First-principles data

AlNiFeHf (F-43m)
functional: DFT (r2SCAN)
log moment slope with log volume: 2.38
hydrostatic bulk modulus: 156 GPa

SnAl3In2Sr5 (P-6m2)
functional: DFT (r2SCAN)
states at the Fermi level per eV per atom of its element (Sr 4d): 0.32
states at the Fermi level per eV per atom of its element (In 5s): 0.025
states at the Fermi level per eV per atom of its element (In 5p): 0.46
states at the Fermi level per eV per atom of its element (Al 3p): 0.28
states at the Fermi level per eV per atom of its element (Sn 5s): 0.012
states at the Fermi level per eV per atom of its element (Sn 5p): 0.47

InZn2Au2 (I4/mmm)
functional: DFT (r2SCAN)
states at the Fermi level: 0.33 per eV per atom

chromium orthovanadate (C2/m)
functional: r2SCAN with spin–orbit coupling
magnetic anisotropy constant: 0.060 MJ/m³
magnetic anisotropy energy: 0.025 meV per magnetic atom
spin magnetisation: 0.51 T